Calculated properties

bare W(110) versus amorphous Si3N4 with 4.3 NH2 and 4.3 NH per nm², initial uptake of Hf(NO3)4 with no inhibitor, precursor at 10 Pa
functional: transition-state theory on optB88-vdW//r2SCAN+rVV10 (no better than guessing on published processes)
remark: r2SCAN+rVV10 missed its lab check on sticking probabilities; first steps on ideal surfaces, not a film's selectivity; one patch of a glass that a learned potential made; the slab has a lower form; this approach missed its lab check on selectivity; uptake on Si3N4 may be too high; uptake on W(110) may be too high
log10 of the uptake rate on W(110) over that on Si3N4 (150 °C): 0.0
log10 of the uptake rate on W(110) over that on Si3N4 (250 °C): 0.5
log10 of the uptake rate on W(110) over that on Si3N4 (350 °C): 1.4